Computed values

crystal; space group; case; method; heat of formation [eV per atom]; observed
NbSe5; P-1; no spin; r²SCAN+rVV10; -0.48; -
rhombohedral S4Sb2Sr3Te2; R-3m; -; r²SCAN+rVV10; -1.42; -
rhombohedral GaTe; R-3m; -; vdW-DF3-opt2; -0.31; GaTe (C2/m): formation enthalpy = -78.8 kJ/mol (298 K, calorimetry)
cubic La4Sn3; I-43d; -; r²SCAN+rVV10; -0.94; -
tetragonal Mg4O5V; I4/m; -; r²SCAN+U; -2.85; -
monoclinic Cl4KSb; P2/c; -; vdW-DF3-opt2; -1.43; -
rhombohedral GaO2Sn; R-3m; -; r2SCAN meta-GGA; -1.52; -
rhombohedral Ag3NO3Se; R3c; -; r2SCAN meta-GGA; -0.10; -
tetragonal Ba3O7Ru; P4/mbm; -; r2SCAN meta-GGA; -2.01; -
orthorhombic Ag2GeTe4Tl2; Fmm2; -; r²SCAN+rVV10; -0.20; -
CeAl2Ge2; P-3m1; -; r²SCAN+rVV10; -0.50; -
tetragonal AgCdCuSe4Si; I-4; -; r2SCAN meta-GGA; -0.45; -